DFT results

Compound	Symmetry	Case	Theory	Remark	Energy difference ΔE with respect to the P3m1 arrangement having 8% dissimilar-atom pairs [meV atom⁻¹]
Mo₂SSe₂Te	P3m1	ordered P3m1 structure with 23% unlike-atom pairs	PET-OMAD-S (machine-learned potential)	doubtful: it includes the strain energy of another functional's geometry	-1.206